1. elementary step SiCl3CH3(ad) → CH3(ad) + SiCl3(ad) on TiSi(210) terminated by Si atoms (axis order b < c < a): harmonic transition-state theory on r²SCAN+rVV10//rev-vdW-DF2 (remark: the same calculation in rev-vdW-DF2 missed its lab check on barriers; a lower path, on which other bonds change too, may exist) log10 k_fwd (s⁻¹) at 200 °C -10.7, log10 k_fwd (s⁻¹) at 300 °C -6.7, log10 k_fwd (s⁻¹) at 400 °C -3.8, 300 °C reverse rate constant per site at unit coverages, log10(k/s⁻¹) -9.7, log₁₀ of the surface reaction probability per collision from the gas phase at 300 °C -17.7
2. reaction Cu(iPr-amd)* → Cu(CH3CH(CH2)NC(CH3)NCH(CH3)CH3)* + H* on Al-terminated θ-CuAl2(001) precovered with 15.9 Al per nm², 1.83 nm² cell, iPr-amd: N,N'-diisopropylacetamidinate: harmonic transition-state theory on RPBE//rev-vdW-DF2 (remark: may be too fast, as any rise to the separated fragments isn't counted) log10 k_fwd (s⁻¹) at 200 °C -7.9, log10 k_fwd (s⁻¹) at 300 °C -4.3, log10 k_fwd (s⁻¹) at 400 °C -1.8, log₁₀ of the surface reaction probability per collision from the gas phase at 300 °C 0.0